Simulation summary

Formula  Case  Theory  Remark  Result
atomic Br adsorbed on Mo/N-terminated β-Mo2N(001)  -  rev-vdW-DF2  -  zero-point energy change on adsorption 0.01 eV; net Bader charge on the adsorbate -0.53 e; work function change on adsorption (one adsorbate per 1.08 nm²) 0.10 eV; highest harmonic wavenumber of the adsorbate 124 cm-1
cyclo-C(CHCH<sub>2</sub>)CHCHCHCHCH adsorbed on Ru(10-15)  -  rev-vdW-DF2  -  zero-point energy change on adsorption -0.05 eV; net Bader charge on the adsorbate -0.52 e; work function change on adsorption (one adsorbate per 1.35 nm²) -0.58 eV; highest harmonic wavenumber of the adsorbate 3094 cm-1
MoOI<sub>3</sub> adspecies on the Si termination of tetragonal MoSi<sub>2</sub>(112)  -  rev-vdW-DF2  some starts fell apart, so it may be short-lived  zero-point energy change on adsorption 0.01 eV; net Bader charge on the adsorbate -2.07 e; work function change on adsorption (one adsorbate per 1.24 nm²) 0.16 eV; highest harmonic wavenumber of the adsorbate 530 cm-1
SiI3N(C(CH3)(NCH(CH3)2))(CH(CH3)2) adsorbed on Ni/Si-terminated NiSi(111)  -  rev-vdW-DF2  a lower, chelated state may have been missed  zero-point energy change on adsorption -0.01 eV; net Bader charge on the adsorbate -0.19 e; work function change on adsorption (one adsorbate per 1.54 nm²) -0.96 eV; highest harmonic wavenumber of the adsorbate 3051 cm-1
Co(Me-amd)2 adsorbed on Si-terminated CoSi2(111)  Me-amd: N,N'-dimethylacetamidinate  rev-vdW-DF2  -  zero-point energy change on adsorption 0.14 eV; net Bader charge on the adsorbate -1.09 e; work function change on adsorption (one adsorbate per 1.49 nm²) -1.63 eV; highest harmonic wavenumber of the adsorbate 3067 cm-1
cyclo-C(CH<sub>2</sub>)CHCHCHCH adsorbed on Rh(111)  -  rev-vdW-DF2  -  zero-point energy change on adsorption 0.01 eV; net Bader charge on the adsorbate -0.18 e; work function change on adsorption (one adsorbate per 1.01 nm²) -0.95 eV; highest harmonic wavenumber of the adsorbate 3095 cm-1
AlH2Cl adsorbed on Ir(111)  -  rev-vdW-DF2  a bond is so stretched that an adsorbate may be little more than its pieces  zero-point energy change on adsorption 0.07 eV; net Bader charge on the adsorbate 1.05 e; work function change on adsorption (one adsorbate per 1.03 nm²) 0.05 eV; highest harmonic wavenumber of the adsorbate 2010 cm-1
Ti(CH3CH(CH3)O)4 adsorbed on Si-terminated C49-TiSi2(021) (axes a < c < b)  -  rev-vdW-DF2  -  zero-point energy change on adsorption 0.04 eV; net Bader charge on the adsorbate -0.70 e; work function change on adsorption (one adsorbate per 1.9 nm²) -1.20 eV; highest harmonic wavenumber of the adsorbate 3038 cm-1
SiF<sub>3</sub>CH<sub>3</sub> adsorbate on Ni-terminated δ-Ni<sub>2</sub>Si(100) (lattice axes b < a < c)  -  rev-vdW-DF2  -  zero-point energy change on adsorption 0.01 eV; net Bader charge on the adsorbate -0.05 e; work function change on adsorption (one adsorbate per 1.05 nm²) -0.33 eV; highest harmonic wavenumber of the adsorbate 3034 cm-1
AlF2I adsorbed on Al/Rh-terminated RhAl(110)  -  rev-vdW-DF2  a pose with a barely broken bond is lower; some starts fell apart, so it may be short-lived  zero-point energy change on adsorption 0.02 eV; net Bader charge on the adsorbate -0.39 e; work function change on adsorption (one adsorbate per 1.01 nm²) 0.49 eV; highest harmonic wavenumber of the adsorbate 509 cm-1
Al(C2H5)I2 adsorbed on Al-terminated Al3Ta(110)  -  rev-vdW-DF2  -  zero-point energy change on adsorption 0 eV; net Bader charge on the adsorbate -0.83 e; work function change on adsorption (one adsorbate per 1.4 nm²) 0.31 eV; highest harmonic wavenumber of the adsorbate 2968 cm-1
SiCl<sub>3</sub>I(ads) on IrSi(011) (b < a < c setting) with outermost Si layer  -  rev-vdW-DF2  -  zero-point energy change on adsorption 0.01 eV; net Bader charge on the adsorbate 0.04 e; work function change on adsorption (one adsorbate per 1.57 nm²) -0.23 eV; highest harmonic wavenumber of the adsorbate 572 cm-1
Mo(C<sub>6</sub>H<sub>6</sub>)<sub>2</sub> adsorbate on Mo(321)  -  rev-vdW-DF2  -  zero-point energy change on adsorption -0.22 eV; net Bader charge on the adsorbate -1.76 e; work function change on adsorption (one adsorbate per 1.67 nm²) -0.69 eV; highest harmonic wavenumber of the adsorbate 3140 cm-1
Al(CH3)2Cl adsorbed on Al-terminated RuAl(100)  -  rev-vdW-DF2  -  zero-point energy change on adsorption 0.03 eV; net Bader charge on the adsorbate -0.38 e; work function change on adsorption (one adsorbate per 1.07 nm²) 0.31 eV; highest harmonic wavenumber of the adsorbate 3003 cm-1
SiBr<sub>3</sub>I adspecies on the Si termination of tetragonal WSi<sub>2</sub>(112)  -  rev-vdW-DF2  an adsorbate has partly split  zero-point energy change on adsorption -0.02 eV; net Bader charge on the adsorbate -1.00 e; work function change on adsorption (one adsorbate per 1.24 nm²) 0.71 eV; highest harmonic wavenumber of the adsorbate 353 cm-1
C<sub>2</sub>H<sub>2</sub> adsorbate on W(110)  -  rev-vdW-DF2  -  zero-point energy change on adsorption 0.07 eV; net Bader charge on the adsorbate -1.25 e; work function change on adsorption (one adsorbate per 1.14 nm²) -0.32 eV; highest harmonic wavenumber of the adsorbate 2953 cm-1
AlCpI2 adsorbed on Al/Ni-terminated NiAl(110)  -  rev-vdW-DF2  some starts fell apart, so it may be short-lived  zero-point energy change on adsorption -0.03 eV; net Bader charge on the adsorbate 0.00 e; work function change on adsorption (one adsorbate per 0.94 nm²) -0.25 eV; highest harmonic wavenumber of the adsorbate 3129 cm-1
AlH<sub>2</sub>Cl adsorbed on the Al/Co-terminated CoAl(110) surface  -  rev-vdW-DF2  -  zero-point energy change on adsorption 0 eV; net Bader charge on the adsorbate 0.34 e; work function change on adsorption (one adsorbate per 0.91 nm²) 0.22 eV; highest harmonic wavenumber of the adsorbate 1779 cm-1
CO(ads) on PtSi(011) (b < a < c setting) with outermost Si layer  -  rev-vdW-DF2  -  zero-point energy change on adsorption 0.06 eV; net Bader charge on the adsorbate -0.48 e; work function change on adsorption (one adsorbate per 1.58 nm²) -0.10 eV; highest harmonic wavenumber of the adsorbate 1973 cm-1
AlCpCl2 adsorbed on Al-terminated γ-TiAl(110)  -  rev-vdW-DF2  -  zero-point energy change on adsorption -0.02 eV; net Bader charge on the adsorbate -1.34 e; work function change on adsorption (one adsorbate per 1.37 nm²) 0.05 eV; highest harmonic wavenumber of the adsorbate 3138 cm-1
H<sub>2</sub> adsorbed on the N/Ti-terminated TiN(100) surface  -  rev-vdW-DF2  -  zero-point energy change on adsorption 0.09 eV; net Bader charge on the adsorbate -0.02 e; work function change on adsorption (one adsorbate per 1.07 nm²) -0.12 eV; highest harmonic wavenumber of the adsorbate 4080 cm-1
CH<sub>3</sub>C(CH<sub>2</sub>)NH<sub>2</sub>/NiSi<sub>2</sub>(111) (Si-terminated)  -  rev-vdW-DF2  -  zero-point energy change on adsorption 0.05 eV; net Bader charge on the adsorbate 0.03 e; work function change on adsorption (one adsorbate per 1.15 nm²) -1.25 eV; highest harmonic wavenumber of the adsorbate 3500 cm-1
MoF<sub>6</sub>/Mo<sub>3</sub>Si(110) (Si-terminated)  -  rev-vdW-DF2  -  zero-point energy change on adsorption -0.03 eV; net Bader charge on the adsorbate -1.64 e; work function change on adsorption (one adsorbate per 1.35 nm²) 0.88 eV; highest harmonic wavenumber of the adsorbate 682 cm-1
Ti(CH3)2Cp2 adsorbed on Si-terminated TiSi(210) (axes b < c < a)  -  rev-vdW-DF2  -  zero-point energy change on adsorption 0.01 eV; net Bader charge on the adsorbate -0.07 e; work function change on adsorption (one adsorbate per 1.95 nm²) -0.86 eV; highest harmonic wavenumber of the adsorbate 3158 cm-1